HSE06 hybrid DFT run on Y₃ScSn₂C (space group Immm, #71) finished: bandgap calculated with spin–orbit coupling (SOC) = 0.00 eV
r2SCAN+rVV10 run on Y₆Si₂SbTe₃ (space group C2/m, #12) finished: bandgap calculated with spin–orbit coupling (SOC) = 0.00 eV
r2SCAN meta-GGA run on WFePd₁₄ (space group P4/mmm, #123) finished: bandgap calculated with spin–orbit coupling (SOC) = 0.00 eV
r2SCAN+rVV10 run on VTeS₂ (space group P2/m, #10) finished: bandgap calculated with spin–orbit coupling (SOC) = 0.00 eV
HSE06 hybrid DFT run on Ta₄CS₅ (space group C2/m, #12) finished: bandgap calculated with spin–orbit coupling (SOC) = 0.00 eV
r2SCAN meta-GGA run on Ca₂Au₉Bi (space group R-3m, #166) finished: bandgap calculated with spin–orbit coupling (SOC) = 0.00 eV
HSE06 hybrid DFT run on La₅BiSb₄ (space group Immm, #71) finished: bandgap calculated with spin–orbit coupling (SOC) = 0.00 eV
HSE06 hybrid DFT run on Ag₂CuSbSe₄ (space group I-42m, #121) finished: bandgap calculated with spin–orbit coupling (SOC) = 0.00 eV
r2SCAN meta-GGA run on Sc4RhPt2Zn (space group R-3m) finished: bandgap calculated with spin–orbit coupling (SOC) = 0.00 eV
r2SCAN meta-GGA run on YAu₂Si₂ (space group P4/nmm, #129) finished: bandgap calculated with spin–orbit coupling (SOC) = 0.00 eV
r2SCAN meta-GGA run on La2RhPtIn4 (space group Amm2) finished: bandgap calculated with spin–orbit coupling (SOC) = 0.00 eV
r2SCAN+rVV10 run on MgSn₄As₅ (space group P3m1, #156) finished: bandgap calculated with spin–orbit coupling (SOC) = 0.00 eV
r2SCAN meta-GGA run on Sr₈MgAu₂ (space group C2/m, #12) finished: bandgap calculated with spin–orbit coupling (SOC) = 0.00 eV
r2SCAN meta-GGA run on FePd₂Pt₈ (space group C2/m, #12) finished: bandgap calculated with spin–orbit coupling (SOC) = 0.00 eV
r2SCAN meta-GGA run on YHfPt₄Si₂ (space group Amm2, #38) finished: bandgap calculated with spin–orbit coupling (SOC) = 0.00 eV
r2SCAN meta-GGA run on Sr2NiPtZn6 (space group Fm-3m) finished: bandgap calculated with spin–orbit coupling (SOC) = 0.00 eV